Relaxed structures from a DFT study of Al on Si's site next to B on C's site in SiC (P63mc)

They can include metastable forms and reference structures, such as a clean host or a free molecule. Learned potentials proposed many of the starting structures, and made any amorphous part.

A periodic cell (AlBC199Si199, charge +4), relaxed in HSE06:
400
Lattice="15.3638 0 0 -7.6819 13.3055 0 0 0 20.1123" pbc="T T T"
Si 3.073 0 0.003
Si 6.146 -0.001 0.003
Si 9.22 -0.001 0.001
Si 12.289 -0.001 0.001
Si 15.363 -0.001 0.003
Si -1.538 2.662 0.002
Si 1.537 2.663 0.003
Si 4.608 2.663 0.003
Si 7.683 2.662 0.002
Si 10.754 2.661 0
Si -3.073 5.322 0
Si 0 5.324 0.001
Si 3.073 5.325 0
Si 6.145 5.324 0.001
Si 9.218 5.322 0
Si -4.609 7.982 0.002
Si -1.535 7.983 0.001
Si 1.537 7.984 -0.001
Si 4.608 7.984 -0.001
Si 7.68 7.983 0.001
Si -3.071 10.644 0.003
Si 0.002 10.643 0
Si 3.073 10.644 -0.001
Si 6.143 10.643 0
Si 9.216 10.644 0.003
C 0.002 -0.001 1.893
C 3.073 0 1.895
C 6.143 -0.001 1.893
C 9.218 0 1.886
C 12.291 0 1.886
C -1.537 2.662 1.887
C 1.538 2.66 1.893
C 4.607 2.66 1.893
C 7.682 2.662 1.887
C 10.754 2.661 1.886
C -3.073 5.322 1.886
C 0 5.323 1.886
C 3.073 5.323 1.886
C 6.145 5.323 1.886
C 9.218 5.322 1.886
C -4.609 7.983 1.887
C -1.537 7.983 1.886
C 1.536 7.983 1.885
C 4.609 7.983 1.885
C 7.682 7.983 1.886
C -6.146 10.647 1.893
C -3.073 10.647 1.893
C 0 10.644 1.886
C 3.073 10.645 1.885
C 6.145 10.644 1.886
Si -0.004 1.776 2.509
Si 3.073 1.774 2.512
Si 6.149 1.776 2.509
Si 9.22 1.774 2.511
Si 12.289 1.774 2.511
Si -1.538 4.437 2.511
Si 1.536 4.439 2.509
Si 4.609 4.439 2.509
Si 7.683 4.437 2.511
Si 10.754 4.435 2.511
Si -3.072 7.095 2.511
Si 0.001 7.097 2.511
Si 3.073 7.099 2.51
Si 6.144 7.097 2.511
Si 9.217 7.095 2.511
Si -4.609 9.753 2.509
Si -1.533 9.755 2.509
Si 1.538 9.757 2.51
Si 4.607 9.757 2.51
Si 7.678 9.755 2.509
Si -6.145 12.419 2.513
Si -3.074 12.419 2.512
Si 0.004 12.417 2.509
Si 3.073 12.418 2.511
Si 6.142 12.417 2.509
C -0.002 1.775 4.406
C 3.073 1.77 4.432
C 6.147 1.775 4.406
C 9.219 1.774 4.405
C 12.29 1.774 4.405
C -1.537 4.436 4.405
C 1.537 4.438 4.406
C 4.608 4.438 4.406
C 7.682 4.436 4.405
C 10.754 4.435 4.405
C -3.072 7.096 4.405
C 0 7.097 4.406
C 3.073 7.098 4.404
C 6.145 7.097 4.406
C 9.217 7.096 4.405
C -4.609 9.755 4.406
C -1.534 9.757 4.406
C 1.537 9.757 4.404
C 4.608 9.757 4.404
C 7.679 9.757 4.406
C -6.142 12.421 4.432
C -3.077 12.421 4.432
C 0.001 12.417 4.406
C 3.073 12.418 4.406
C 6.144 12.417 4.406
Si 3.073 0 4.998
Si 6.159 0.004 5.008
Si 9.222 0.002 5.02
Si 12.287 0.002 5.02
Si 15.35 0.004 5.009
Si 1.526 2.671 5.009
Si 4.619 2.671 5.008
Si 7.689 2.665 5.018
Si 10.754 2.663 5.021
Si 13.82 2.665 5.018
Si -0.004 5.325 5.02
Si 3.073 5.328 5.017
Si 6.149 5.325 5.02
Si 9.22 5.322 5.021
Si 12.289 5.322 5.021
Si -1.536 7.979 5.02
Si 1.537 7.984 5.021
Si 4.608 7.984 5.021
Si 7.681 7.979 5.02
Si 10.754 7.975 5.018
Si -3.069 10.631 5.009
Si 0.005 10.642 5.018
Si 3.073 10.644 5.021
Si 6.14 10.642 5.017
Si 9.215 10.631 5.009
C 9.22 -0.001 6.912
C 12.288 -0.001 6.912
C 1.532 2.676 6.909
C 4.613 2.676 6.909
C 7.684 2.663 6.911
C 10.754 2.662 6.912
C 13.825 2.663 6.911
C -3.073 5.322 6.912
C -0.001 5.325 6.912
C 3.073 5.326 6.909
C 6.146 5.325 6.912
C 9.218 5.322 6.912
C -1.535 7.982 6.912
C 1.537 7.984 6.911
C 4.608 7.984 6.911
C 7.68 7.982 6.912
C 10.754 7.981 6.911
C -3.062 10.634 6.909
C 0.003 10.643 6.909
C 3.073 10.644 6.911
C 6.142 10.643 6.909
C 9.207 10.634 6.909
C -1.522 13.302 6.909
C 7.667 13.302 6.909
C 3.073 0 7.066
Si 1.453 0.935 7.487
Si 4.692 0.935 7.487
Si 7.702 0.895 7.534
Si 10.754 0.891 7.536
Si 13.807 0.895 7.534
Si -0.017 3.562 7.534
Si 3.073 3.568 7.527
Si 6.162 3.562 7.534
Si 9.223 3.551 7.538
Si 12.286 3.551 7.538
Si -1.54 6.208 7.536
Si 1.535 6.214 7.536
Si 4.611 6.214 7.536
Si 7.685 6.208 7.536
Si 10.754 6.204 7.538
Si -3.07 8.849 7.534
Si 9.215 8.849 7.534
Si 0.003 8.867 7.536
Si 3.073 8.871 7.537
Si 6.142 8.867 7.536
Si -4.609 11.436 7.487
Si -1.52 11.522 7.527
Si 1.541 11.531 7.536
Si 4.604 11.531 7.536
Si 7.665 11.522 7.527
B 3.072 0 8.796
C 1.647 0.823 9.422
C 4.497 0.823 9.422
C 7.659 0.887 9.43
C 10.755 0.888 9.432
C 13.85 0.887 9.43
C 0.012 3.529 9.43
C 6.133 3.529 9.43
C 9.215 3.546 9.433
C 12.294 3.546 9.433
C 3.073 3.558 9.42
C -1.537 6.209 9.432
C 1.535 6.209 9.431
C 4.61 6.209 9.431
C 7.683 6.209 9.432
C 10.754 6.213 9.433
C -3.084 8.891 9.43
C -0.001 8.87 9.431
C 3.073 8.871 9.432
C 6.146 8.87 9.431
C 9.229 8.891 9.43
C -1.528 11.527 9.42
C 1.536 11.532 9.431
C 4.609 11.532 9.431
C 7.673 11.527 9.42
C -4.609 11.66 9.422
Si 1.563 2.664 10.02
Si 4.582 2.664 10.02
Si 0.003 5.322 10.048
Si 3.073 5.339 10.048
Si 6.143 5.322 10.047
Si -1.535 7.986 10.048
Si 7.68 7.986 10.047
Si 0.014 10.636 10.048
Si 6.131 10.636 10.048
Si -3.058 10.666 10.02
Si 9.203 10.666 10.02
Si -1.548 13.282 10.02
Si 1.535 13.303 10.047
Si 4.61 13.303 10.048
Si 7.693 13.281 10.02
Si -1.537 2.661 10.054
Si 7.682 2.661 10.054
Si 10.754 2.662 10.054
Si -3.074 5.322 10.054
Si 9.219 5.322 10.054
Si -4.609 7.983 10.054
Si 1.538 7.984 10.051
Si 4.607 7.984 10.051
Si 3.073 10.643 10.051
Al 3.072 0 10.792
C 0.011 0.013 11.919
C 6.134 0.013 11.919
C 9.218 0.007 11.934
C 12.291 0.007 11.934
C 1.531 2.645 11.919
C 4.614 2.645 11.919
C -1.535 2.66 11.94
C 7.68 2.66 11.94
C 10.755 2.663 11.94
C -3.074 5.322 11.94
C -0.006 5.319 11.934
C 3.073 5.322 11.937
C 6.151 5.319 11.934
C 9.219 5.322 11.94
C -4.609 7.986 11.94
C -1.543 7.98 11.934
C 1.535 7.983 11.938
C 4.61 7.983 11.938
C 7.688 7.98 11.934
C -6.129 10.648 11.919
C -3.09 10.648 11.919
C -0.001 10.645 11.937
C 3.073 10.646 11.938
C 6.146 10.645 11.937
Si -0.019 1.785 12.586
Si 6.164 1.785 12.586
Si 9.223 1.78 12.576
Si 12.286 1.78 12.576
Si -1.544 4.437 12.576
Si 7.689 4.437 12.576
Si 10.754 4.435 12.574
Si 1.531 4.471 12.579
Si 4.614 4.471 12.579
Si -3.075 7.089 12.576
Si 0.004 7.099 12.575
Si 3.073 7.105 12.574
Si 6.141 7.099 12.575
Si 9.221 7.089 12.576
Si -4.609 9.736 12.586
Si -1.508 9.735 12.579
Si 7.653 9.735 12.579
Si 1.544 9.753 12.574
Si 4.601 9.753 12.574
Si 0.033 12.405 12.579
Si 3.073 12.413 12.575
Si 6.112 12.405 12.579
Si 3.073 1.999 12.669
Si -6.341 12.306 12.669
Si -2.878 12.306 12.669
C -0.001 1.775 14.464
C 3.073 1.776 14.474
C 6.146 1.775 14.464
C 9.218 1.775 14.462
C 12.29 1.775 14.462
C -1.537 4.435 14.462
C 1.536 4.433 14.459
C 4.609 4.433 14.459
C 7.682 4.435 14.462
C 10.754 4.435 14.462
C -3.073 7.096 14.462
C 0 7.096 14.46
C 3.073 7.096 14.461
C 6.145 7.096 14.46
C 9.218 7.096 14.462
C -4.609 9.756 14.464
C -1.539 9.759 14.459
C 1.535 9.758 14.461
C 4.61 9.758 14.461
C 7.684 9.759 14.459
C -6.148 12.418 14.474
C -3.071 12.418 14.474
C -0.002 12.42 14.459
C 3.073 12.419 14.46
C 6.147 12.42 14.459
Si 3.073 0 15.1
Si 6.169 0.015 15.11
Si 9.225 0.005 15.092
Si 12.284 0.005 15.092
Si 15.34 0.015 15.11
Si 1.511 2.675 15.11
Si 4.634 2.675 15.11
Si 7.693 2.668 15.094
Si 10.754 2.664 15.091
Si 13.816 2.668 15.094
Si -0.007 5.326 15.091
Si 3.073 5.328 15.094
Si 6.152 5.326 15.091
Si 9.221 5.321 15.091
Si 12.288 5.321 15.091
Si -1.537 7.976 15.091
Si 1.536 7.984 15.09
Si 4.609 7.984 15.09
Si 7.682 7.976 15.092
Si 10.754 7.97 15.094
Si -3.074 10.616 15.11
Si 0.004 10.642 15.094
Si 3.073 10.644 15.09
Si 6.141 10.642 15.094
Si 9.219 10.616 15.11
C 0 0 16.976
C 3.073 0 16.964
C 6.145 0 16.976
C 9.217 0 16.97
C 12.291 0 16.97
C -1.536 2.661 16.972
C 1.537 2.661 16.976
C 4.609 2.661 16.976
C 7.681 2.661 16.972
C 10.754 2.661 16.971
C -3.073 5.323 16.971
C 0 5.322 16.97
C 3.073 5.322 16.97
C 6.145 5.322 16.97
C 9.218 5.323 16.971
C -4.609 7.984 16.972
C -1.537 7.984 16.97
C 1.536 7.984 16.969
C 4.609 7.984 16.969
C 7.682 7.984 16.97
C -6.146 10.645 16.976
C -3.073 10.645 16.976
C -0.001 10.645 16.97
C 3.073 10.645 16.969
C 6.146 10.645 16.97
Si 1.533 0.889 17.61
Si 4.612 0.889 17.61
Si 7.688 0.89 17.608
Si 10.754 0.888 17.603
Si 13.821 0.89 17.608
Si 9.22 3.55 17.604
Si 12.289 3.55 17.604
Si -0.005 3.552 17.608
Si 3.073 3.554 17.608
Si 6.15 3.552 17.608
Si -1.538 6.209 17.603
Si 1.535 6.211 17.603
Si 4.61 6.211 17.603
Si 7.683 6.209 17.603
Si 10.754 6.207 17.604
Si -3.072 8.864 17.608
Si 0.001 8.869 17.603
Si 3.073 8.871 17.602
Si 6.144 8.869 17.603
Si 9.217 8.864 17.608
Si -4.609 11.528 17.61
Si -1.532 11.529 17.608
Si 1.538 11.531 17.603
Si 4.607 11.531 17.603
Si 7.677 11.529 17.609
C 1.538 0.886 19.495
C 4.608 0.886 19.495
C 7.681 0.887 19.495
C 10.754 0.887 19.491
C 13.828 0.887 19.495
C 0.001 3.548 19.494
C 3.073 3.548 19.494
C 6.144 3.548 19.495
C 9.218 3.548 19.492
C 12.291 3.548 19.492
C -1.536 6.21 19.491
C 1.536 6.209 19.491
C 4.609 6.209 19.491
C 7.681 6.21 19.491
C 10.754 6.21 19.492
C -3.073 8.872 19.495
C 0 8.871 19.491
C 3.073 8.871 19.49
C 6.145 8.871 19.491
C 9.218 8.872 19.495
C -4.609 11.533 19.495
C -1.537 11.532 19.494
C 1.536 11.532 19.491
C 4.609 11.532 19.491
C 7.682 11.532 19.494

A periodic cell (AlBC199Si199), relaxed in HSE06:
400
Lattice="15.3638 0 0 -7.6819 13.3055 0 0 0 20.1123" pbc="T T T"
Si 6.149 0.004 -0.002
Si 9.215 0.004 -0.002
Si -1.536 7.982 -0.002
Si 1.536 7.982 -0.002
Si 7.682 7.992 0
Si -3.07 10.647 0
Si 0 10.645 -0.001
Si 3.07 10.647 0
C 1.622 2.673 1.838
C 13.742 2.672 1.838
B 7.682 13.018 1.779
C 3.128 0.005 1.889
C 6.161 0.001 1.885
C 9.203 0.001 1.885
C 12.236 0.005 1.889
C 4.634 2.666 1.883
C 7.682 2.666 1.884
C 10.73 2.666 1.883
C 0 5.307 1.883
C 3.083 5.327 1.88
C 6.149 5.329 1.884
C 9.215 5.329 1.884
C 12.281 5.327 1.88
C -4.608 7.982 1.884
C -1.534 7.977 1.885
C 1.534 7.977 1.885
C 4.608 7.982 1.884
C 7.682 7.993 1.888
C -6.137 10.632 1.886
C -3.064 10.643 1.888
C 0 10.641 1.886
C 3.064 10.643 1.888
C 6.137 10.632 1.886
Si 3.103 1.78 2.512
Si 6.156 1.776 2.514
Si 9.208 1.776 2.514
Si 12.261 1.78 2.512
Si -1.551 4.429 2.505
Si 1.552 4.429 2.505
Si 4.618 4.436 2.512
Si 7.682 4.439 2.513
Si 10.746 4.436 2.512
Si -3.071 7.095 2.515
Si 0 7.085 2.513
Si 3.071 7.095 2.515
Si 6.147 7.1 2.515
Si 9.217 7.1 2.515
Si -4.593 9.75 2.522
Si -1.532 9.751 2.515
Si 1.532 9.751 2.515
Si 4.593 9.75 2.522
Si 7.682 9.766 2.526
Si -3.042 12.419 2.518
Si 0 12.416 2.515
Si 3.042 12.419 2.518
Al 0 1.921 2.571
Si -6.037 12.412 2.579
Si 6.038 12.412 2.579
C 3.08 1.769 4.41
C 6.149 1.772 4.407
C 9.215 1.772 4.407
C 12.284 1.769 4.41
C -1.537 4.42 4.402
C 1.537 4.42 4.402
C 4.612 4.433 4.405
C 7.682 4.435 4.406
C 10.752 4.433 4.405
C -3.071 7.089 4.406
C 0 7.086 4.405
C 3.071 7.089 4.406
C 6.146 7.097 4.407
C 9.218 7.097 4.407
C -4.604 9.751 4.411
C -1.534 9.751 4.407
C 1.534 9.751 4.407
C 4.604 9.751 4.411
C 7.682 9.763 4.416
C -3.063 12.414 4.411
C 0 12.414 4.408
C 3.063 12.414 4.411
C 0 1.751 4.495
C -6.119 12.408 4.452
C 6.119 12.408 4.452
Si 3.09 0 5.049
Si 6.15 -0.001 5.032
Si 9.214 -0.001 5.032
Si 12.274 0 5.049
Si 1.542 2.645 5.045
Si 13.822 2.645 5.045
Si 4.613 2.66 5.03
Si 7.682 2.661 5.029
Si 10.751 2.66 5.03
Si 0 5.309 5.023
Si 3.072 5.313 5.026
Si 6.146 5.322 5.028
Si 9.218 5.322 5.028
Si 12.292 5.313 5.026
Si -4.606 7.977 5.03
Si -1.535 7.976 5.028
Si 1.535 7.976 5.028
Si 4.606 7.977 5.03
Si 7.682 7.984 5.031
Si -6.137 10.635 5.046
Si -3.067 10.641 5.032
Si 0 10.64 5.029
Si 3.067 10.641 5.032
Si 6.137 10.635 5.046
Si 7.682 13.29 5.047
C 3.081 -0.001 6.929
C 6.147 -0.001 6.918
C 9.216 -0.001 6.918
C 12.283 -0.001 6.929
C 1.544 2.658 6.929
C 4.612 2.66 6.917
C 7.682 2.661 6.915
C 10.752 2.66 6.917
C 13.82 2.658 6.929
C 0 5.315 6.911
C 3.073 5.318 6.913
C 6.146 5.321 6.914
C 9.218 5.321 6.914
C 12.291 5.318 6.913
C -4.608 7.979 6.915
C -1.536 7.979 6.913
C 1.536 7.979 6.913
C 4.608 7.979 6.915
C 7.682 7.981 6.917
C -3.071 10.641 6.917
C 0 10.641 6.915
C 3.071 10.641 6.917
C 6.143 10.636 6.927
C 9.221 10.636 6.927
C 7.682 13.289 6.933
Si 7.682 0.887 7.545
Si 0 3.543 7.545
Si 3.076 3.546 7.549
Si 6.147 3.548 7.544
Si 9.217 3.548 7.544
Si 12.288 3.546 7.549
Si -1.536 6.204 7.541
Si 1.536 6.204 7.541
Si 4.608 6.206 7.543
Si 7.682 6.207 7.543
Si 10.756 6.206 7.543
Si -3.071 8.866 7.543
Si 0 8.867 7.542
Si 3.071 8.867 7.543
Si 6.144 8.864 7.549
Si 9.22 8.864 7.549
Si -4.606 11.528 7.549
Si -1.535 11.53 7.545
Si 1.535 11.53 7.545
Si 4.606 11.528 7.549
Si 1.537 0.881 7.551
Si 4.614 0.888 7.551
Si 10.75 0.888 7.551
Si 13.827 0.881 7.551
Si 7.682 11.522 7.556
C 1.537 0.884 9.441
C 4.612 0.888 9.44
C 7.682 0.887 9.436
C 10.752 0.888 9.44
C 13.827 0.884 9.441
C 0 3.546 9.436
C 3.075 3.548 9.439
C 6.146 3.548 9.435
C 9.218 3.548 9.435
C 12.288 3.548 9.439
C -1.536 6.207 9.433
C 1.536 6.207 9.433
C 4.609 6.208 9.434
C 7.682 6.208 9.435
C 10.755 6.208 9.434
C -3.072 8.868 9.435
C 0 8.869 9.434
C 3.072 8.868 9.435
C 6.145 8.866 9.439
C 9.219 8.866 9.439
C -4.608 11.529 9.439
C -1.536 11.531 9.436
C 1.536 11.531 9.436
C 4.608 11.529 9.439
C 7.682 11.525 9.444
Si 3.074 -0.001 10.058
Si 6.147 0 10.057
Si 9.217 0 10.057
Si 12.289 -0.001 10.058
Si -1.537 2.66 10.056
Si 1.537 2.66 10.056
Si 4.611 2.662 10.058
Si 7.682 2.661 10.056
Si 10.753 2.662 10.058
Si -3.073 5.322 10.056
Si 0 5.321 10.054
Si 3.073 5.322 10.056
Si 6.146 5.322 10.056
Si 9.218 5.322 10.056
Si -4.608 7.981 10.057
Si -1.536 7.981 10.055
Si 1.536 7.981 10.055
Si 4.608 7.981 10.057
Si 7.682 7.981 10.058
Si -6.144 10.641 10.06
Si -3.071 10.642 10.057
Si 0 10.643 10.056
Si 3.071 10.642 10.057
Si 6.144 10.641 10.06
Si 7.682 13.303 10.058
C 0 0 11.942
C 3.074 0 11.942
C 6.147 0 11.942
C 9.217 0 11.942
C 12.29 0 11.942
C -1.537 2.662 11.941
C 1.537 2.662 11.941
C 4.611 2.662 11.942
C 7.682 2.662 11.941
C 10.753 2.662 11.942
C -3.073 5.324 11.941
C 0 5.324 11.939
C 3.073 5.324 11.941
C 6.146 5.323 11.941
C 9.218 5.323 11.941
C -4.609 7.983 11.942
C -1.536 7.984 11.941
C 1.536 7.984 11.941
C 4.609 7.983 11.942
C 7.682 7.983 11.943
C -6.144 10.644 11.944
C -3.071 10.644 11.941
C 0 10.644 11.942
C 3.072 10.644 11.941
C 6.145 10.644 11.944
Si 0 1.776 12.567
Si 3.074 1.775 12.568
Si 6.146 1.774 12.57
Si 9.217 1.774 12.57
Si 12.29 1.775 12.568
Si -1.536 4.438 12.567
Si 1.536 4.438 12.567
Si 4.61 4.437 12.569
Si 7.682 4.436 12.57
Si 10.754 4.437 12.569
Si -3.072 7.098 12.569
Si 0 7.097 12.569
Si 3.072 7.098 12.569
Si 6.145 7.097 12.571
Si 9.219 7.097 12.571
Si -4.608 9.757 12.57
Si -1.536 9.757 12.57
Si 1.536 9.757 12.57
Si 4.608 9.757 12.57
Si 7.682 9.758 12.57
Si -6.145 12.419 12.568
Si -3.071 12.418 12.569
Si 0 12.418 12.571
Si 3.071 12.418 12.569
Si 6.145 12.419 12.568
C 0 1.779 14.456
C 3.074 1.777 14.458
C 6.147 1.775 14.46
C 9.217 1.775 14.46
C 12.29 1.777 14.458
C -1.537 4.441 14.456
C 1.537 4.441 14.456
C 4.61 4.438 14.46
C 7.682 4.438 14.461
C 10.754 4.438 14.46
C -3.073 7.1 14.46
C 0 7.099 14.461
C 3.073 7.1 14.46
C 6.146 7.099 14.462
C 9.218 7.099 14.462
C -4.607 9.759 14.46
C -1.536 9.759 14.462
C 1.536 9.759 14.462
C 4.607 9.759 14.46
C 7.682 9.76 14.461
C -6.144 12.421 14.458
C -3.07 12.419 14.458
C 0 12.419 14.462
C 3.07 12.419 14.458
C 6.144 12.421 14.458
Si 0 0.004 15.074
Si 3.077 0.001 15.075
Si 6.147 0.002 15.082
Si 9.217 0.002 15.082
Si 12.287 0.001 15.075
Si -1.537 2.668 15.073
Si 1.537 2.668 15.073
Si 4.611 2.663 15.079
Si 7.682 2.663 15.081
Si 10.753 2.663 15.079
Si -3.073 5.327 15.079
Si 0 5.326 15.079
Si 3.073 5.327 15.079
Si 6.146 5.325 15.082
Si 9.218 5.325 15.082
Si -4.609 7.986 15.082
Si -1.536 7.986 15.083
Si 1.536 7.986 15.083
Si 4.609 7.986 15.082
Si 7.682 7.986 15.083
Si -6.143 10.647 15.077
Si -3.071 10.646 15.082
Si 0 10.646 15.083
Si 3.071 10.646 15.082
Si 6.143 10.647 15.077
C 0 0.008 16.959
C 3.08 0.002 16.956
C 6.147 0.002 16.968
C 9.217 0.002 16.968
C 12.284 0.002 16.956
C -1.539 2.672 16.953
C 1.539 2.672 16.953
C 4.613 2.664 16.963
C 7.682 2.664 16.967
C 10.751 2.664 16.963
C -3.074 5.33 16.963
C 0 5.326 16.965
C 3.074 5.33 16.963
C 6.147 5.327 16.968
C 9.217 5.327 16.968
C -4.609 7.989 16.968
C -1.536 7.986 16.969
C 1.536 7.986 16.969
C 4.61 7.988 16.968
C 7.682 7.989 16.969
C -6.142 10.648 16.962
C -3.072 10.647 16.969
C 0 10.646 16.97
C 3.072 10.647 16.969
C 6.142 10.648 16.962
Si 1.55 0.899 17.569
Si 4.612 0.891 17.594
Si 7.682 0.891 17.596
Si 10.752 0.891 17.594
Si 13.814 0.899 17.569
Si 0 3.551 17.59
Si 3.079 3.556 17.586
Si 6.147 3.553 17.595
Si 9.217 3.553 17.595
Si 12.285 3.556 17.586
Si -1.537 6.212 17.595
Si 1.537 6.212 17.595
Si 4.61 6.214 17.595
Si 7.682 6.215 17.597
Si 10.754 6.214 17.595
Si -3.072 8.874 17.598
Si 0 8.872 17.598
Si 3.072 8.874 17.598
Si 6.145 8.876 17.596
Si 9.219 8.876 17.596
Si -4.607 11.537 17.594
Si -1.535 11.534 17.598
Si 1.536 11.534 17.598
Si 4.607 11.537 17.594
Si 7.682 11.533 17.573
C 1.561 0.906 19.445
C 13.803 0.906 19.445
C 4.613 0.891 19.487
C 7.682 0.892 19.487
C 10.75 0.891 19.487
C 0 3.547 19.483
C 3.086 3.559 19.47
C 6.149 3.555 19.486
C 9.215 3.555 19.486
C 12.278 3.559 19.47
C -1.537 6.21 19.488
C 1.537 6.21 19.488
C 4.612 6.217 19.487
C 7.682 6.218 19.49
C 10.752 6.217 19.487
C -3.072 8.873 19.49
C 0 8.871 19.49
C 3.072 8.873 19.49
C 6.145 8.878 19.49
C 9.219 8.879 19.49
C -4.607 11.537 19.489
C -1.535 11.534 19.49
C 1.535 11.534 19.49
C 4.607 11.537 19.489
C 7.682 11.521 19.465
Si 0 0.042 19.993
Si 3.077 0.006 20.11
Si 12.287 0.006 20.11
Si 1.554 2.671 20.091
Si 4.614 2.667 20.107
Si 7.682 2.666 20.11
Si 10.749 2.667 20.107
Si 13.81 2.671 20.091
Si 0 5.318 20.107
Si 3.078 5.325 20.104
Si 6.147 5.328 20.109
Si 9.217 5.328 20.109
Si 12.286 5.325 20.104
Si -4.609 7.988 20.109
Si 4.609 7.988 20.109
Si -6.142 10.654 20.108
Si 6.142 10.654 20.108
